[r2SCAN meta-GGA] TiMnFe2Ir2Al2 (space group C2): K_0 = 165 GPa
[r2SCAN meta-GGA] Sc4Cu3Ag (space group P4/mmm): Im ε_inter at ħω = 3 eV = 8.2, Im ε_inter at ħω = 5 eV = 7.7